DFT results

cubic Ta-Ni-Cu-Al compound TaNiCuAl in F-43m | mBEEF | energy of formation -0.32 eV/atom
Cu2ScAlSe4 in I-42m | PBEsol | lowest optical phonon at the zone centre (negative if imaginary) 45.84 cm⁻¹
rutile SnO₂, +2% biaxial strain in the (100) plane | LDA | lowest optical phonon at the zone centre (negative if imaginary) 63.29 cm⁻¹
rhombohedral ordered Mg₀.₄Cd₀.₆S in R-3m | r²SCAN | volume 19.3 Å³/atom
HfZrAg2Cu2Al2 in P-4m2 | TM (remark: doubtful: it includes the strain energy of another functional's geometry) | energy of formation -0.18 eV/atom
cubic Mn-Sn compound Mn₃Sn in Fm-3m | HSE06 (remark: not the ground state) | lowest optical phonon at the zone centre (negative if imaginary) 135.6 cm⁻¹
tetragonal ytterbium scandium indium oxide Yb₂ScInO in P4/mmm | r2SCAN+rVV10 | density of states within about 0.2 eV of the Fermi level 3.644 states/eV per atom
tetragonal Cs₂AsCl₅ in I4mm | PBEsol | energy of formation -1.46 eV/atom
MnAlTe in F-43m | r²SCAN (remark: not the ground state) | lowest optical phonon at the zone centre (negative if imaginary) -71.18 cm⁻¹
monoclinic NiWO₄, -2% biaxial strain in the (001) plane | HSE06 (remark: not the ground state) | calculated band gap 3.39 eV; vs experiment: unstrained NiWO4 (wolframite, P2/c): band gap = 2.97 eV
monoclinic BaPdSe₂O₆ in C2/c | LDA (remark: doubtful: it includes the strain energy of another functional's geometry) | energy of formation -1.50 eV/atom
tetragonal barium magnesium hafnium selenide BaMgHfSe₄ in P4/nbm | PET-OMAD-S+D3(BJ) (machine-learned potential) | shear modulus (Hill average) 11.18 GPa | Young's modulus (Hill average) 29.64 GPa | elastic constant C11 56.09 GPa | elastic constant C12 8.48 GPa | elastic constant C13 13.42 GPa | elastic constant C33 75.43 GPa